First-principles data

Q: What does DFT (PBEsol) give for MnNiSb (space group F-43m) (using the MnPtSb cell parameters) (remark: without LO-TO splitting)?
A: The highest zone-center phonon is 171 cm⁻¹.